Within optPBE-vdW, NbMo3 in Immm is found to have a density of states within about 0.4 eV of the Fermi energy of 0.554 states/eV per atom. Br substituting for S (site 4 of 7) in Hf3TaS7Se in P3m1 (1 in 28) was studied in r²SCAN (remark: doubtful: the average over energy may be far from the value at the Fermi level itself, and can even change the other way), where its density of states within about 0.4 eV of the Fermi energy equals 0.149 states/eV per atom. Within LDA, a substitutional P impurity at the N site in Hf6 In1 N1 in R-3 (1 out of 4) is found to have a density of states within about 0.4 eV of the Fermi energy of 0.885 states/eV per atom. Within r²SCAN, Au3 Ba4 in P-1 is found to have a density of states within about 0.4 eV of the Fermi energy of 0.705 states/eV per atom. A substitutional Ge impurity at the Si site (site 1 of 2) in Hf2 Ni1 Si3 in Fmmm (1 out of 18) was studied in N12, where its density of states within about 0.4 eV of the Fermi energy equals 0.267 states/eV per atom. A neutral Ni vacancy in Al8 Ca1 Ni4 in C2/m (calculated in a cell of 26 atoms) was studied in PBEsol, where its density of states within about 0.4 eV of the Fermi energy equals 0.364 states/eV per atom. Y at a substitutional site in body-centered cubic vanadium (1 out of 32) was studied in BEEF-vdW, where its density of states within about 0.4 eV of the Fermi energy equals 1.662 states/eV per atom. Within LDA, a neutral Ge interstitial in ordered La4Ge2.5Sn0.5 in I-4 (calculated in a cell of 28 atoms) is found to have a density of states within about 0.4 eV of the Fermi energy of 0.630 states/eV per atom. In4 Pt2 Rh1 in C2/m was studied in vdW-DF2, where its density of states within about 0.4 eV of the Fermi energy equals 0.482 states/eV per atom. C5 Cr2 Hf2 Nb1 in R3m was studied in r²SCAN, where its density of states within about 0.4 eV of the Fermi energy equals 0.292 states/eV per atom, its spin polarisation of the electronic states near the Fermi level equals 35.74 % and its largest local spin magnetic moment μ_spin equals 2.153 μ_B. Within vdW-DF2, Au3 Ca2 Ga4 In1 in P-4m2 is found to have a density of states within about 0.4 eV of the Fermi energy of 0.412 states/eV per atom. Sc substituting for Ti in Ti3AlC in Pm-3m (1 in 24) was studied in r²SCAN+D3(BJ), where its density of states within about 0.4 eV of the Fermi energy equals 0.604 states/eV per atom. Au substituting for Ti in anti-CdI2-type Ti2O in P-3m1 (5.56% Au) was studied in r²SCAN+D3(BJ)-ATM, where its density of states within about 0.4 eV of the Fermi energy equals 0.447 states/eV per atom. A substitutional Ga impurity at the Ta site in 2H-tantalum diselenide (1 out of 8) was studied in HSE06+D3(BJ) (remark: doubtful: the cells may differ in a second way, such as a distortion that only some of them made, so their differences needn't come from the stated change), where its density of states within about 0.4 eV of the Fermi energy equals 0.334 states/eV per atom. A substitutional Mo impurity at the Ti site in N4 Ta2 Ti1 Zr1 in Pmm2 (1 out of 4) was studied in r²SCAN, where its density of states within about 0.4 eV of the Fermi energy equals 0.330 states/eV per atom. A substitutional Br impurity at the O site (5-fold site) in orthorhombic perovskite lanthanum vanadite (1 out of 24) was studied in vdW-DF-cx (remark: not the ground state), where its density of states within about 0.4 eV of the Fermi energy equals 0.461 states/eV per atom, its spin polarisation of the electronic states near the Fermi level equals 89.16 %, its total spin moment ms of the cell equals 16.99 μ_B and its largest local spin magnetic moment μ_spin equals 1.816 μ_B. Within HSE06, nickel monoaluminide (NiAl) in I41/amd is found to have a density of states within about 0.4 eV of the Fermi energy of 0.184 states/eV per atom. Within r²SCAN, tantalum disilicide (TaSi2) in P3212 is found to have a density of states within about 0.4 eV of the Fermi energy of 0.282 states/eV per atom. Within r²SCAN+rVV10, a substitutional Li impurity at the Ni site in Fe1 Ni1 Zr4 in I422 (1 out of 4) is found to have a density of states within about 0.4 eV of the Fermi energy of 1.097 states/eV per atom. Within PBEsol, a substitutional Be impurity at the Mn site in L12 MnNi3 in Pm-3m (1 out of 8) is found to have a density of states within about 0.4 eV of the Fermi energy of 1.132 states/eV per atom, a spin polarisation of the electronic states near the Fermi level of 14.40 %, a total spin moment ms of the cell of 32.26 μ_B and a largest local spin magnetic moment μ_spin of 3.071 μ_B. A substitutional Pd impurity at the Co site in Co1 Hf1 Si1 in Pnma (1 out of 8) was studied in HSE06, where its density of states within about 0.4 eV of the Fermi energy equals 0.444 states/eV per atom. A neutral La vacancy in La3 Mg1 O1 in Pm-3m (calculated in a cell of 40 atoms) was studied in rev-vdW-DF2, where its density of states within about 0.4 eV of the Fermi energy equals 0.846 states/eV per atom. Ge1 Mo1 Si1 in P4/nmm was studied in r²SCAN, where its density of states within about 0.4 eV of the Fermi energy equals 0.124 states/eV per atom. A substitutional Sb impurity at the Ge site (9-fold site) in Co2 Fe1 Ge2 in Pmma (25% Sb doping) was studied in r²SCAN+rVV10, where its density of states within about 0.4 eV of the Fermi energy equals 0.632 states/eV per atom, its spin polarisation of the electronic states near the Fermi level equals -27.37 %, its total spin moment ms of the cell equals 6.798 μ_B and its largest local spin magnetic moment μ_spin equals 2.779 μ_B. Sc substituting for Al (6-fold site) in Cu2Al3 in P-3m1 (1 in 27) was studied in r²SCAN+SOC, where its density of states within about 0.4 eV of the Fermi energy equals 0.276 states/eV per atom. Within OFR2, Ga substituting for B in ZrCo3B2 in P6/mmm (1 in 12) is found to have a density of states within about 0.4 eV of the Fermi energy of 0.527 states/eV per atom. Within rev-vdW-DF2, Nb2 Rh1 V3 in P63/mmc is found to have a density of states within about 0.4 eV of the Fermi energy of 1.108 states/eV per atom. Pd substituting for Co in VCo3 in Pm-3m (1 in 24) was studied in r²SCAN-L, where its density of states within about 0.4 eV of the Fermi energy equals 0.929 states/eV per atom. Within PBEsol, a substitutional Br impurity at the S site (site 2 of 2) in As2 P1 S3 Y6 in P-1 (1 out of 9) is found to have a density of states within about 0.4 eV of the Fermi energy of 0.328 states/eV per atom. Ga substituting for Ge in Hf3Zr2Ge3 in P63/mcm (1 in 12) was studied in rev-vdW-DF2, where its density of states within about 0.4 eV of the Fermi energy equals 0.507 states/eV per atom. Within PBEsol, Mo substituting for Mn in MnGa2 in P4/mmm (12.5% Mo) is found to have a density of states within about 0.4 eV of the Fermi energy of 0.501 states/eV per atom, a spin polarisation of the electronic states near the Fermi level of 2.44 %, a total spin moment ms of the cell of 8.002 μ_B and a largest local spin magnetic moment μ_spin of 1.927 μ_B. Within HSE06, LaNi6Cu6 in C2/m is found to have a density of states within about 0.4 eV of the Fermi energy of 0.396 states/eV per atom.